DFT results

| formula | space group | functional | result |
|---|---|---|---|
| monoclinic CuF₆HgSr | C2 | r2SCAN shifted to the HSE06 gap | onset of direct absorption at 1 per μm 4.30 eV; calculated onset above band gap 0.05 eV; onset of direct absorption at 10 per μm 7.13 eV; direct absorption at 589 nm 0.00 per μm; efficiency of an ideal solar cell 0.5 μm thick by direct absorption 0.0 % |
| TaAsPCl13 | Cmc21 | r2SCAN + spin-orbit coupling | valence spin splitting 2 meV; conduction spin splitting 2 meV; conduction spin splitting coefficient α 0.05 eV Å |
| CaMgAg2Ga2 | P-3m1 | r2SCAN meta-GGA | nearest neighbours (Ag–Ga) 2.59 Å; nearest neighbours (Mg–Ag) 2.91 Å; nearest neighbours (Ca–Ga) 3.25 Å |
| tetragonal Ir₂MgRu | P4/mmm | r2SCAN meta-GGA | bulk modulus 225 GPa |
| Rb4La3ScSe8 | R-3m | r2SCAN+rVV10 | formation energy -2.01 eV/atom |
| BaCuMg2Se4 | Cmcm | r2SCAN meta-GGA | formation energy -1.29 eV/atom |
| orthorhombic CoMnNb | Imma | r2SCAN meta-GGA | shear modulus 106 GPa; Young's modulus 266 GPa; Poisson ratio 0.25; density 8.57 g/cm³; hydrostatic bulk modulus 177 GPa; universal anisotropy index 0.33 |
| trigonal Ag₃Se₃Y | P-31m | r2SCAN meta-GGA | field gradient Vzz (Ag) -2.32 ×10²¹ V/m²; field gradient's asymmetry (Ag) 0.98; field gradient Vzz (Y) 2.32 ×10²¹ V/m²; field gradient's asymmetry (Y) 0.00; field gradient Vzz (Se) 5.49 ×10²¹ V/m²; field gradient's asymmetry (Se) 0.07 |
| monoclinic As₃La₆PSe₂ | C2/m | r2SCAN+rVV10 | shear modulus 43.8 GPa; Young's modulus 110 GPa; Poisson ratio 0.25; density 6.02 g/cm³; hydrostatic bulk modulus 74.7 GPa; universal anisotropy index 1.2 |
| monoclinic Cl₆CoPuTl | Cc | r2SCAN+U | energy above hull 49 meV/atom; density 4.32 g/cm³ |
| tetragonal BaFeNiP₂ | I-4m2 | r2SCAN meta-GGA | elastic constant (C11) 160 GPa; elastic constant (C12) 16.8 GPa; elastic constant (C13) 54.6 GPa; elastic constant (C33) 111 GPa; elastic constant (C44) 46.7 GPa; elastic constant (C66) 45.6 GPa |
| orthorhombic FeNiO₁₂Ta₄ | Cmmm | r2SCAN+U | hole mass (along c) 6.3 m_e |